formula & symmetry & case & theory & result & observed \\
\hline
C6H8N2O2 & #2 & - & r²SCAN+rVV10 & effective mass of electrons 5.40 m0 & - \\
LaP2 (lanthanum diphosphide) & #14 & - & r2SCAN & E_hull 11 meV atom⁻¹; cohesive energy (E_coh) 4.83 eV atom⁻¹; mass per unit volume 4.83 g/cm^3 & LaP2 (high-temperature LaAs2 type, Cc): density 4.86 g/cm³ (single crystal) \\
Y4AlGe4 & #12 & - & r2SCAN & average net Bader charge per Y atom 1.54 e; average net Bader charge per Al atom 0.46 e; average net Bader charge per Ge atom -1.66 e & - \\
Li5NiF8 & #65 & - & r²SCAN+U shifted to the HSE06 gap & refractive index along the a axis at 589 nm 1.52; refractive index at 589 nm for light polarized along b 1.43; refractive index at 589 nm for light polarized along c 1.55 & - \\
Li3Ce2AgS6 & C2/m & - & r2SCAN & ΔH_f -1.58 eV atom⁻¹ & - \\
Co2P3O10 & #2 & - & r²SCAN+U & first-neighbor distance r(P–O) 1.48 angstrom; first-neighbor distance r(Co–O) 1.83 angstrom & - \\
O3-NaScO2 & #166 & - & r²SCAN+SOC & spin splitting of the valence band 0.00 meV; valence-band spin-splitting coefficient α 0.00 eV Å; spin splitting of the conduction band 0.00 meV; linear spin-splitting coefficient of the conduction band 0.00 eV Å & - \\
BaSr2CaIn4 & R-3m & - & r2SCAN & mean Bader atomic volume of barium 29.6 Å3; mean Bader atomic volume of strontium 21.9 Å3; mean Bader atomic volume of calcium 17.0 Å3; mean Bader atomic volume of indium 44.4 Å3 & - \\
Pt4Ag & #139 & - & r2SCAN & N_5d(E_F) of Pt in states/(eV·Pt atom) 1.28; N_4d(E_F) of Ag in states/(eV·Ag atom) 0.13 & - \\
K2TlGaCl4 & #10 & - & r²SCAN+rVV10 & energy separation between the two highest valence bands 0.08 eV & - \\
USb (uranium antimonide) & #166 & - & r²SCAN+rVV10 & B_0 63 GPa & USb (6-coordinated, Fm-3m): bulk modulus 62 GPa \\
YHfRh & #74 & - & r2SCAN & ε″ (interband, 3 eV) 14; ε″ (interband, 5 eV) 8.4 & - \\
Ca3In2Cl8 & #12 & - & r²SCAN+rVV10 & effective hole mass along a direction tilted 9° from the normal to the b–c plane 1.6 m0; m_h at 9° to [001] 3.0 m0; m_h* along b 9.0 m0 & - \\
Ir3PtB3 & #148 & - & r2SCAN & stiffness matrix element C15 47.2 GPa & - \\
Pd8In2P & P4/mmm & - & r2SCAN & absorptive part ε_2 of the interband dielectric function averaged from 800 to 2500 nm 43 & - \\
MgRhGe & #139 & - & r2SCAN & absorptive part ε_2 of the interband dielectric function averaged from 800 to 2500 nm 17 & - \\
Sr6ScAl(BO3)6 & #148 & - & r2SCAN & stiffness matrix element C15 10.7 GPa & - \\
Ca2Ir3ZnGe4 & #115 & 193Ir Mössbauer parameters & r2SCAN & average isomer shift relative to Ir metal 0.56 mm/s & - \\
La4B3C4 & #10 & - & r2SCAN & modulus of rigidity 39.9 GPa; Young's modulus E 105 GPa; lateral contraction ratio ν 0.31; mass per unit volume 5.62 g/cm^3; bulk modulus under hydrostatic loading 91.6 GPa; A^U 3.0 & - \\
YMo6Se8 & #148 & - & r2SCAN & B_0 80 GPa & - \\
PtCu5 & #8 & - & r2SCAN & ΔH_f -0.07 eV atom⁻¹ & - \\
FePt6Cu5 & #71 & - & r2SCAN & V/N 13.6 Å³/atom & - \\
Na3AsO3S & #161 & - & HSE06 & theoretical E_g^dir 4.75 eV; theoretical band gap in the presence of spin-orbit coupling 4.73 eV & - \\
Pb3GeBr8 & R-3m & - & r²SCAN+rVV10 & E_hull 49 meV atom⁻¹; cohesive energy (E_coh) 2.98 eV atom⁻¹; mass per unit volume 5.50 g/cm^3; ΔH_f (incl. SOC) -0.812 eV atom⁻¹ & - \\
CaLaPt2In4 & Amm2 & - & r2SCAN & real dielectric function ε_1(633 nm) 0.99; imaginary permittivity ε″ at 633 nm 20 & - \\
Sr2Pt3Zn4In & #115 & - & r2SCAN & CIE 1976 lightness 83; a* 0.00; yellowness (b*) 9; chroma C* 9 & - \\
CsAg2F6 & R-3 & - & r2SCAN & V/N 18.0 Å³/atom & - \\
Ca3Ni7Pt2 & R-3m & - & r2SCAN & mean Bader atomic volume of calcium 12.5 Å3; mean Bader atomic volume of nickel 15.1 Å3; mean Bader atomic volume of platinum 19.4 Å3 & - \\
KIO2F2 & Pca21 & - & r²SCAN shifted to the HSE06 gap & refractive index along the a axis at 589 nm 1.73; refractive index at 589 nm for light polarized along b 1.69; refractive index at 589 nm for light polarized along c 1.72 & refractive index 1.554 (at 1064 nm, least principal value) \\
C18H16N2S4 & #14 & - & r²SCAN+rVV10 & first-neighbor distance r(C–H) 1.08 angstrom; first-neighbor distance r(C–N) 1.30 angstrom; minimum C–C interatomic distance 1.39 angstrom; first-neighbor distance r(C–S) 1.73 angstrom & - \\
Ni4B2S6O25 & #147 & - & r²SCAN+U & hole effective density of states (Nv) at 300 K 7.7e+20 per cm³; energy separation to the next valence band of the same spin 0.00 eV; energy offset to the valence-band maximum of the other spin channel 0.17 eV & - \\
NbRu4Sn3 & #139 & - & r2SCAN & stiffness matrix element C11 322 GPa; stiffness matrix element C12 166 GPa; stiffness matrix element C13 144 GPa; stiffness matrix element C33 341 GPa; stiffness matrix element C44 70.9 GPa; stiffness matrix element C66 65.6 GPa & - \\